Computed values

gaseous Al(SH), name: (sulfanyl)aluminium by ωB97M-V without VV10//ωB97X-D3(BJ) → dipole moment 1.39 D
amorphous In-Ga-Zn-O (In:Ga:Zn = 1:3:2), Ga atom (neighbours O at 1.82, 1.92 and 1.96 Å; nearest metal Zn at 3.07 Å; 1.81 Å from the defect) with the most spin in its sphere at an O vacancy holding one H (charge 0; as H on metal; the missing O was bonded to 1 In, 1 Ga and 1 Zn; nearest metals Zn at 1.8 Å, Ga at 1.8 Å, In at 2.5 Å, Ga at 3.1 Å and Zn at 3.2 Å) by LAK on r²SCAN geometries (remark: a learned potential made the glass; this form is never the stable one in HSE06) → net s spin on the atom (in its PAW sphere) 0.149 electrons, net p spin on the atom (in its PAW sphere) 0.113 electrons, net d spin on the atom (in its PAW sphere) 0.003 electrons
transition state for HF + cyclo[OSiH2OSiH2OSiH2OSiH2] → HOSiH2OSiH2OSiH2OSiH2F in the gas phase, singlet path; second reactant: a molecular model of a siloxane ring of four Si; surface modeled: silica by ωB97X-D3(BJ) → H-F distance (breaking bond) 1.28 Å, H-F Mayer bond order (breaking bond) 0.35, Si-O distance (breaking bond) 1.79 Å, Si-O Mayer bond order (breaking bond) 0.76, H-O distance (forming bond) 1.10 Å, H-O Mayer bond order (forming bond) 0.58
diamond (carbon), substitutional Zn atom, ground-state structure at each charge state q by HSE06 (remark: the spin is unsure) → transition level above the valence band top at a hydrostatic volume change of -1.5% (0/-1) 1.961 eV, transition level above the valence band top at a hydrostatic volume change of +1.5% (0/-1) 1.943 eV, transition level above the valence band top at -2% biaxial strain in the (001) plane in the most favourable orientation (0/-1) 1.934 eV, transition level above the valence band top at +2% biaxial strain in the (001) plane in the most favourable orientation (0/-1) 1.635 eV, transition level above the valence band top at -1% strain under uniaxial stress along [110] in the most favourable orientation (0/-1) 1.867 eV, transition level above the valence band top at +1% strain under uniaxial stress along [110] in the most favourable orientation (0/-1) 1.930 eV
bare W(110), C atom (in CO; bonded to O, and to 4 W of the surface) of reacted tricarbonyl(1,3-cyclohexadiene)ruthenium (split into C8H8O2Ru (on W) and CO (on W)), coverage 0.88 per nm² by PBEsol ΔSCF on r²SCAN+rVV10 geometries (remark: not checked against measurements; other products may be lower) → core-level C 1s binding-energy shift (relative to C bonded to O and Ru in gaseous Ru(chd)(CO)3, after adding the adsorbate-free surface's work function) -3.14 eV
Cu (Fm-3m), free-standing 5.01 nm thick (100) film, 28 atomic layers, 300 K, current along [001] by RPBE on rescaled r²SCAN geometries (remark: not checked against measurements) → ballistic conductance per width (Fermi level shifted by -0.2 eV) 66.2 G₀/nm, ballistic conductance per width (Fermi level shifted by -0.1 eV) 67.2 G₀/nm, ballistic conductance per width (Fermi level shifted by +0.1 eV) 69.1 G₀/nm, ballistic conductance per width (Fermi level shifted by +0.2 eV) 69.8 G₀/nm
Si vacancy with added 4 H near the interface of SiO2 on Si(001) (model 3), 3.4 Å from interface 1 on the Si side by HISS (remark: one site in one model; shallow levels aren't counted) → stable charge across the gap of Si 0.00 e
amorphous In-Ga-Zn-O (In:Ga:Zn = 1:1:4), Ga atom (neighbours O at 1.87, 1.88, 1.94, 1.96 and 2.09 Å; nearest metal Zn at 2.98 Å), quenched, defect-free, sample ID 1 by HSE06 ΔSCF on r²SCAN geometries (remark: not checked against measurements; a learned potential made the glass) → core-level Ga 2p binding-energy shift (relative to its element's mean in the defect-free film) -0.04 eV
Hf2Si2O5N2 (amorphous), reaction Hf-O + H2O → Hf-OH + H-O of one molecule with one Hf-O bond, for one 1.96 Å Hf–O bond selected for low product energy, attacked Hf coordinated by 6 O, leaving O by 2 Hf, Hf–O–Hf angle 147° by transition-state theory on r²SCAN+rVV10 (remark: not checked against measurements; a learned potential made the glass; other bonds change too; the search is unsure in glasses with a metal; the attacked bond doesn't fully break; no tunnelling or back reaction) → log10 of the rate constant in s⁻¹ (once the molecule is beside the bond, 400 °C) 5.4, log10 of the rate per bond in s⁻¹ (in equilibrium with the gas at 1 bar, 400 °C) 5.4, log10 of the rate constant in s⁻¹ (once the molecule is beside the bond, 900 °C) 8.6, log10 of the rate per bond in s⁻¹ (in equilibrium with the gas at 1 bar, 900 °C) 7.9
NiSi2 (Fm-3m), interstitial Pt by PBEsol (remark: not checked against measurements; the real crystal may never be dilute in its defects) → formation energy relative to that of Pt's most stable site (extreme Ni-rich limit, where a native defect costs no energy) 3.39 eV, formation energy relative to that of Pt's most stable site (extreme Si-rich limit, where a native defect costs no energy) 4.42 eV, formation energy relative to that of Pt's most stable site (chemical potentials midway between their two extremes) 3.71 eV
SiO2 on the {0001} faces of 4H-SiC, C atom (bonded to 4 Si at 1.86 to 1.92 Å; 3.1 Å from the defect's centre; 6.4 Å into the 4H-SiC from the interface at the Si face (0001) of 4H-SiC) at Si on C's site (charge +1; spin moment 1 μB; 6.4 Å into the 4H-SiC from the interface at the Si face (0001) of 4H-SiC) in a stack by HSE06 ΔSCF (remark: atoms' shifts narrowly missed their lab check; one small model of the interface; the mean of any spin-split line; not converged with the cell's size) → core-level C 1s binding-energy shift (relative to the same atom without the defect) 0.54 eV
the gas-phase protolysis WH2Cp2 + CH3OH → WH(CH3O)Cp2 + H2 by ωB97M-V//ωB97X-D3(BJ) (remark: this method missed its lab check on transition metals' reaction enthalpies) → reaction enthalpy at 298 K 14.9 kJ/mol, Gibbs energy of reaction at 100 °C and 1 bar 33.4 kJ/mol, Gibbs energy of reaction at 200 °C and 1 bar 38.1 kJ/mol, Gibbs energy of reaction at 300 °C and 1 bar 42.5 kJ/mol, Gibbs energy of reaction at 400 °C and 1 bar 46.7 kJ/mol
[Co(C6H5O7)(OH)(H2O)2]2- (solvent: water), distorted octahedral, quartet, ligand bound by 1 alcohol OH and 2 carboxyl O, protonated at coordinated alcohol O; ligand, in any protonation state: citrate by B3LYP-D4/C-PCM with no outer waters → shortest bond length from Co to the ligand's carboxyl O 2.059 Å, longest bond length from Co to the ligand's carboxyl O 2.080 Å, bond length from Co to the ligand's alcohol OH 2.153 Å, bond length from Co to hydroxide 1.977 Å, shortest bond length from Co to water 2.175 Å, longest bond length from Co to water 2.411 Å
4H-silicon carbide, Re substituting for Si, Si_k site, net magnetic moment 1 μB when the charge is +2 and 2 μB when it is +1 by DD-r²SCAN → mass-weighted displacement ΔQ between the charge states (+2/+1) 0.58 amu^½ Å, largest displacement of an atom between the charge states (+2/+1) 0.06 Å
MoCl2Br⁻ formation by electron attachment to gas-phase MoCl2Br2 with loss of a neutral bromine atom by r²SCAN-D4//ωB97X-D3(BJ) (remark: not checked against measurements) → thermochemical threshold energy at 0 K 0.71 eV
gaseous SbI, name: antimony monoiodide by ωB97M-V//ωB97X-D3(BJ) → change in the cation's energy on relaxing from the neutral's geometry -0.04 eV, change in the anion's energy on relaxing from the neutral's geometry -0.13 eV
an O vacancy near the interface of monoclinic HfO2(001) on amorphous SiO2, 3.5 Å into the amorphous SiO2 from interface 2, at a site bonded to 2 Si by HSE06 (remark: one site in one model; a metastable level; this method missed its lab check) → transition level above valence band of monoclinic HfO2 (+1/0) 1.09 eV, transition level below conduction band of monoclinic HfO2 (+1/0) 4.59 eV, transition level above valence band of amorphous SiO2 (+1/0) 1.70 eV, transition level below conduction band of amorphous SiO2 (+1/0) 5.78 eV
a-InGaZnO4, O atom (bonded to 2 Ga and 1 Zn; 2.85 Å from the defect) at an O vacancy holding two H (charge 0; as two H on metals; the missing O was bonded to 1 Ga and 2 Zn; nearest metals Zn at 1.5 Å, Zn at 2.7 Å, Zn at 2.8 Å, Zn at 3.5 Å and Ga at 3.5 Å) by r²SCAN (remark: such values missed their lab check; a learned potential made the glass; the structure isn't a minimum in HSE06; includes a lasting rearrangement of the glass) → quadrupole coupling C_Q of ¹⁷O 5.27 MHz, field-gradient asymmetry η 0.79
perovskite SrTiO3 with 1 Ga for Ti and 1 interstitial H in 8 formula units, lowest arrangement found, stress-free, space group P1, pseudocubic axes a ≤ b ≤ c by PBEsol (remark: the same calculation in PBEsol on the r2SCAN+rVV10 structure missed its lab check) → optical permittivity along a 5.78, optical permittivity along b 5.59, optical permittivity along c 5.87
*WO2Cl2 → *WOCl2 + *O on t-WSi2(112) (tetragonal phase, Si-terminated) by harmonic transition-state theory on RPBE//rev-vdW-DF2 (remark: the surface itself rearranges; an earlier saddle may be higher; it probably has a faster way to split) → log10 of the backward rate constant in s⁻¹ (300 °C, per site at unit coverages) 5.6
alpha-quartz SiO2 (P3221), Ag on Si's site, charge -2, spin 1/2, about C2 symmetry, nucleus: O with 1 Si at 1.56 Å and 1 Ag at 1.99 Å, 1.99 Å from the atom with the most spin, mean of 2 alike by PBEsol on HSE06 geometries (remark: the sign means little, as η is near 1) → quadrupole coupling eQVzz/h of ¹⁷O -3.55 MHz
hydroxylated monoclinic ZrO2(-111) with 4.5 bridging OH nm⁻², reaction C4H12NOSi* + H* → C4H13NOSi at a full inhibitor layer of bis(dimethylamino)dimethylsilane (bound by SiMe2(NMe2)2 + H* → SiC4H12N* + C2H7N; 2.3 per nm²), surface cell area 1.33 nm² by transition-state theory on ωB97M-V//r²SCAN+rVV10 (remark: r2SCAN+rVV10 missed its lab check on layers' densities and losses) → Arrhenius activation energy of the forward reaction (250 °C) 0.78 eV, log10 of the rate constant of the forward reaction in s⁻¹ (250 °C) 5.2, log10 of the reverse rate constant in s⁻¹ (250 °C) 12.5, Arrhenius activation energy of desorption of the gaseous product (250 °C) 1.83 eV, log10 of the rate constant of desorption of the gaseous product in s⁻¹ (250 °C) 2.7
gas-phase reaction PH2(NiPr2) → PH3 + iPrN=CMe2 by ωB97M(2)//PBE0-D3(BJ) (remark: not checked against measurements) → reaction enthalpy at 298 K 48.1 kJ/mol
silicon (Fd-3m), isobaric, 4 GPa hydrostatic pressure by PBEsol → lattice constant a 5.365 Å
the 180° domain wall on (11-20) in wurtzite Zn0.917Ca0.083O, the armchair inversion boundary, one random arrangement of 240 sites by LDA on r²SCAN+rVV10 geometries (remark: not checked against measurements) → wall energy 191 mJ/m², mean barrier for the wall to move one step, held flat 124 mJ/m²
PtCaSi (P2_13), structure optimized with r2SCAN by r²SCAN + Boltzmann transport with a constant mean free path (remark: this method missed its lab check) → apparent carrier density from the size of the mean Hall coefficient at 295 K 0.685 ×10²² cm⁻³, Hall mobility at 295 K per nm of mean free path 2.44 cm²/(V s)
isolated Cu adatom on the bare RuO2(110) surface by r²SCAN+rVV10 (remark: this method missed its lab check on barriers; the slab's magnetism may be an artefact) → hopping diffusion barrier in the easiest direction 0.221 eV
the gas-phase dissociation SnOI → SnO + I by ωB97M-V//ωB97X-D3(BJ) (remark: not checked against measurements) → bond dissociation energy at 0 K 0.76 eV
layered perovskite Sr3Ti2O7 (Ruddlesden-Popper type) with Pb occupying 4 of the Sr sites in every 2 formula units, lowest arrangement found, stress-free, space group C2/m, the ideal Ruddlesden-Popper cell's axes a ≤ b by PBEsol on r²SCAN+rVV10 geometries (remark: not checked against measurements; functionals give different space groups) → mean Born effective charge of Ti along a 6.42 e, mean Born effective charge of Ti along b 5.54 e, mean Born effective charge of Ti along c 6.43 e, mean Born effective charge of O along a -3.27 e, mean Born effective charge of O along b -2.79 e, mean Born effective charge of O along c -3.22 e
trimolybdenum silicide (Pm-3n), P interstitial by PBEsol (remark: not checked against measurements; a host atom left its site as it relaxed) → formation energy relative to that of P's most stable site (extreme Mo-rich limit, where a native defect costs no energy) 7.02 eV, formation energy relative to that of P's most stable site (extreme Si-rich limit, where a native defect costs no energy) 4.77 eV, formation energy relative to that of P's most stable site (chemical potentials midway between their two extremes) 5.62 eV
zinc-blende aluminium phosphide (F-43m), As substituting for Al, neutral charge state by PBEsol (remark: from a small supercell, whose images affect the defect strongly) → on-site force constant of As (in any direction) 9.0 eV/Å²
reaction Ru(C6H6)(chd)* → Ru(chd)* + C6H6* on Ru(0001) precovered with 7.5 H per nm², 1.59 nm² cell, chd: 1,3-cyclohexadiene by optB88-vdW//rev-vdW-DF2 (remark: the same calculation in rev-vdW-DF2 missed its lab check on clean surfaces' barriers; the path may rise further; only an estimate, as no saddle converged) → activation barrier from the adsorbed reactant 0.93 eV